First-principles data

compound & symmetry & system & method & remark & surface energy [J/m²] \\
\hline
HfNb₂Mo & P4/mmm & (110) face, 6.8 Å thick film & PBEsol & - & 2.31 \\
BaIrRhSi₂ & I4̄m2 & (100) face, 8.2 Å thick film & PBEsol & - & 1.47 \\
HgZn₄S₃Te₂ & Cm & (010) face, 4.1 Å thick film & PBEsol & - & 0.25 \\
SrTcO3 & C2/m & (001) surface, 8.2 Å film & PBEsol & - & 1.07 \\
Zn₆Se₅Te & P31m & (101̄0) face, 6.0 Å thick film & PET-OMAD-S (machine-learned potential) & - & 0.36 \\
ScRu₄Sn₃ & I4/mmm & (100) face, 11.2 Å thick film & SOGGA & doubtful: it includes the strain energy of another functional's geometry & 1.92 \\
SrLa4 & I4/mmm & (101) surface, 11.0 Å film & optB88-vdW & doubtful: it includes the strain energy of another functional's geometry & 0.96 \\
HfTaN & P4/nmm & (100) face, 8.2 Å thick film & r²SCAN & - & 2.62 \\
CrRh₂Te₄ & C2/m & (001) face, 17.8 Å thick film & HISS & doubtful: it includes the strain energy of another functional's geometry & 1.31 \\
Co₂BiO₆ & P3̄1m & (112̄0) face, 7.3 Å thick film & LDA & doubtful: it includes the strain energy of another functional's geometry & 1.79 \\
Ca₂LaY & P4mm & (110) face, 5.3 Å thick film & PBEsol & - & 0.70 \\
RuPt & P4/nmm & (110) face, 5.7 Å thick film & HSE06 & doubtful: it includes the strain energy of another functional's geometry & 2.76 \\
PbCdOCl₂ & P2₁/c & (010) face, 6.0 Å thick film & r²SCAN & - & 0.21 \\
In₃Al₂P₄Sb & R3m & (112̄0) face, 8.3 Å thick film & mBEEF & doubtful: it includes the strain energy of another functional's geometry & 0.64 \\
Ca₃Ni₂Sn₄ & C2/m & (010) face, 9.1 Å thick film & MACE-MPA-0 (machine-learned potential) & - & 0.75 \\
SrPdZnGe2 & I-4m2 & (100) surface, 8.5 Å film & OFR2 & doubtful: it includes the strain energy of another functional's geometry & 1.04 \\
Cu₂ZnO₃ & Pmmn & (100) face, 7.8 Å thick film & r2SCAN+rVV10 & - & 1.14 \\
CdZn₄Se₂Te₃ & Cm & (010) face, 6.3 Å thick film & optB88-vdW & doubtful: it includes the strain energy of another functional's geometry & 0.43 \\
EuAuAs & P6₃/mmc & (112̄0) face, 6.6 Å thick film & PBEsol & - & 0.98 \\
Sc₂Se₃ & P2₁/m & (010) face, 7.6 Å thick film & PET-OMat-S (machine-learned potential) & - & 0.54 \\
YZnSn2 & P4/nmm & (100) surface, 6.5 Å film & r²SCAN & - & 0.97 \\
MnCu3Al4 & P4/mmm & (110) surface, 10.3 Å film & PBEsol & - & 1.34 \\
Sc₂In₂GaN₅ & C2/m & (100) face, 4.6 Å thick film & PET-OMat-S+D3(BJ) (machine-learned potential) & - & 2.67 \\
KSrRhH₆ & F4̄3m & (110) face, 10.8 Å thick film & HSE06 & - & 0.38 \\
InBi & Pmmn & (010) face, 8.5 Å thick film & PBEsol & - & 0.50 \\
MgMo2Si2 & P4/mbm & (100) surface, 13.2 Å film & r²SCAN & - & 2.61 \\
Ni₃Te₂Se₄ & C2/m & (110) face, 3.6 Å thick film & MACE-MPA-0 (machine-learned potential) & - & 0.45 \\
orthorhombic BaVS₃ & - & (110) face, 23.0 Å thick film & PBEsol & - & 0.34 \\
Na2Nb2Se3S & P3m1 & (11-20) surface, 3.5 Å film & r²SCAN & - & 0.72 \\
MgPdF₆ & R3̄ & (101̄0) face, 4.3 Å thick film & HISS & doubtful: it includes the strain energy of another functional's geometry & 0.86 \\
YScAuAg & F-43m & (110) surface, 9.8 Å film & mBEEF & doubtful: it includes the strain energy of another functional's geometry & 1.05 \\
Sr₂CaBN₃ & P4/mmm & (110) face, 10.4 Å thick film & r2SCAN+SOC & doubtful: it includes the strain energy of another functional's geometry & 0.55 \\